We ran HSE06 on r²SCAN geometries on an O vacancy holding one H (charge 0; as H on metal; the missing O was bonded to 1 In, 2 Ga and 1 Zn; nearest metals Ga at 1.7 Å, Ga at 1.9 Å, Zn at 1.9 Å, In at 2.6 Å and Ga at 3.2 Å) in amorphous In-Ga-Zn oxide (In:Ga:Zn = 1:3:6) (remark: not checked against measurements; a learned potential made the glass; this form is never the stable one in HSE06) and found that its rms EPR linewidth ΔB_rms (whole pattern, In, Ga and H hyperfine structure) is 69.3 mT, its rms EPR linewidth ΔB_rms (whole pattern, In, Ga and H hyperfine structure, top-contributing nucleus left out) is 43.2 mT and its spin participation ratio (as a fraction of a cell of about 150 atoms) is 0.052.

We ran HSE06 on r²SCAN geometries on an O vacancy (charge +1; the missing O was bonded to 1 In and 2 Ga; nearest metals Ga at 2.1 Å, In at 2.1 Å, Ga at 2.6 Å, Ga at 2.9 Å and Ga at 3.4 Å) in amorphous In-Ga-O with In:Ga = 1:5 (remark: not checked against measurements; a learned potential made the glass; it may ionize in a larger cell; this form is never the stable one in HSE06) and found that its rms EPR linewidth ΔB_rms (whole pattern, In, Ga and H hyperfine structure) is 330.7 mT, its rms EPR linewidth ΔB_rms (whole pattern, In, Ga and H hyperfine structure, top-contributing nucleus left out) is 30.6 mT and its spin participation ratio (as a fraction of a cell of about 180 atoms) is 0.052.

When an O vacancy (charge +1; the missing O was bonded to 3 In; nearest metals In at 2.0 Å, In at 2.2 Å, In at 2.3 Å, Ga at 3.3 Å and Ga at 3.7 Å) in amorphous InGaZnO4 of low density (4.75 g/cm³) is calculated with r2SCAN (remark: not checked against measurements; a learned potential made the glass; this form is never the stable one in HSE06), the rms EPR linewidth ΔB_rms (whole pattern, In, Ga and H hyperfine structure) is 283.2 mT, the rms EPR linewidth ΔB_rms (whole pattern, In, Ga and H hyperfine structure, top-contributing nucleus left out) is 58.4 mT and the spin participation ratio (as a fraction of a cell of about 170 atoms) is 0.053.

When interstitial H (charge 0; as H on metal; nearest metals Zn at 1.8 Å, Zn at 1.8 Å, In at 3.0 Å, In at 3.1 Å and Zn at 3.2 Å) in amorphous In-Zn-O with In:Zn = 1:2 is calculated with HSE06 on r²SCAN geometries (remark: not checked against measurements; a learned potential made the glass; the structure isn't a minimum in HSE06; this form is never the stable one in HSE06), the rms EPR linewidth ΔB_rms (whole pattern, In, Ga and H hyperfine structure) is 15.5 mT, the rms EPR linewidth ΔB_rms (whole pattern, In, Ga and H hyperfine structure, top-contributing nucleus left out) is 4.5 mT and the spin participation ratio (as a fraction of a cell of about 160 atoms) is 0.051.

When an O vacancy (charge +1; the missing O was bonded to 3 Ga; nearest metals Ga at 1.8 Å, Ga at 1.9 Å, Ga at 2.5 Å, Zn at 3.1 Å and Ga at 3.4 Å) in amorphous Ga-Zn-O with Ga:Zn = 5:1 is calculated with HSE06 on r²SCAN geometries (remark: not checked against measurements; a learned potential made the glass; this form is never the stable one in HSE06), the rms EPR linewidth ΔB_rms (whole pattern, In, Ga and H hyperfine structure) is 81.3 mT, the rms EPR linewidth ΔB_rms (whole pattern, In, Ga and H hyperfine structure, top-contributing nucleus left out) is 21.3 mT and the spin participation ratio (as a fraction of a cell of about 170 atoms) is 0.033.

When an O vacancy (charge +1; the missing O was bonded to 1 In and 2 Ga; nearest metals Ga at 1.7 Å, In at 2.1 Å, Ga at 2.3 Å, Ga at 3.2 Å and Ga at 3.7 Å) in amorphous phase of In-Ga-Zn-O with 2:3:1 cation stoichiometry is calculated with HSE06 on r²SCAN geometries (remark: not checked against measurements; a learned potential made the glass; this form is never the stable one in HSE06), the rms EPR linewidth ΔB_rms (whole pattern, In, Ga and H hyperfine structure) is 112.4 mT, the rms EPR linewidth ΔB_rms (whole pattern, In, Ga and H hyperfine structure, top-contributing nucleus left out) is 40.5 mT and the spin participation ratio (as a fraction of a cell of about 170 atoms) is 0.030.

We ran r2SCAN on an O vacancy (charge +1; the missing O was bonded to 2 In and 2 Zn; nearest metals In at 1.8 Å, Zn at 2.3 Å, In at 2.6 Å, Zn at 3.2 Å and Zn at 3.3 Å) in amorphous In-Zn-O with In:Zn = 1:3 (remark: not checked against measurements; a learned potential made the glass; it may ionize in a larger cell; this form is never the stable one in HSE06) and found that its rms EPR linewidth ΔB_rms (whole pattern, In, Ga and H hyperfine structure) is 410.9 mT, its rms EPR linewidth ΔB_rms (whole pattern, In, Ga and H hyperfine structure, top-contributing nucleus left out) is 17.2 mT and its spin participation ratio (as a fraction of a cell of about 150 atoms) is 0.051.

When an O vacancy (charge +1; the missing O was bonded to 1 Ga and 3 Zn; nearest metals Ga at 2.0 Å, Zn at 2.1 Å, Zn at 2.3 Å, Zn at 2.4 Å and Zn at 3.5 Å) in amorphous Ga-Zn-O with Ga:Zn = 1:2 is calculated with LAK on r²SCAN geometries (remark: not checked against measurements; a learned potential made the glass; this form is never the stable one in HSE06), the rms EPR linewidth ΔB_rms (whole pattern, In, Ga and H hyperfine structure) is 61.2 mT, the rms EPR linewidth ΔB_rms (whole pattern, In, Ga and H hyperfine structure, top-contributing nucleus left out) is 0.8 mT and the spin participation ratio (as a fraction of a cell of about 160 atoms) is 0.066.

When an O vacancy (charge +1; the missing O was bonded to 2 In, 1 Ga and 1 Zn; nearest metals Ga at 2.0 Å, Zn at 2.5 Å, In at 2.7 Å, In at 3.1 Å and In at 3.6 Å) in amorphous phase of In-Ga-Zn-O with 3:2:1 cation stoichiometry is calculated with r2SCAN (remark: not checked against measurements; a learned potential made the glass; it may ionize in a larger cell; this form is never the stable one in HSE06), the rms EPR linewidth ΔB_rms (whole pattern, In, Ga and H hyperfine structure) is 91.1 mT, the rms EPR linewidth ΔB_rms (whole pattern, In, Ga and H hyperfine structure, top-contributing nucleus left out) is 46.0 mT and the spin participation ratio (as a fraction of a cell of about 170 atoms) is 0.036.

When interstitial H (charge 0; as H on metal; nearest metals Zn at 1.7 Å, Ga at 2.8 Å, Ga at 2.8 Å, Zn at 3.0 Å and Zn at 3.1 Å) in amorphous phase of In-Ga-Zn-O with 1:3:2 cation stoichiometry is calculated with HSE06 on r²SCAN geometries (remark: not checked against measurements; a learned potential made the glass; the structure isn't a minimum in HSE06; this form is never the stable one in HSE06), the rms EPR linewidth ΔB_rms (whole pattern, In, Ga and H hyperfine structure) is 19.6 mT, the rms EPR linewidth ΔB_rms (whole pattern, In, Ga and H hyperfine structure, top-contributing nucleus left out) is 2.1 mT and the spin participation ratio (as a fraction of a cell of about 170 atoms) is 0.025.

We ran LAK on r²SCAN geometries on an O vacancy (charge +1; the missing O was bonded to 3 Ga; nearest metals Ga at 1.8 Å, Ga at 1.8 Å, Ga at 1.9 Å, Ga at 3.4 Å and Ga at 3.5 Å) in amorphous Ga2O3 (remark: not checked against measurements; a learned potential made the glass; this form is never the stable one in HSE06) and found that its rms EPR linewidth ΔB_rms (whole pattern, In, Ga and H hyperfine structure) is 103.9 mT, its rms EPR linewidth ΔB_rms (whole pattern, In, Ga and H hyperfine structure, top-contributing nucleus left out) is 2.4 mT and its spin participation ratio (as a fraction of a cell of about 180 atoms) is 0.030.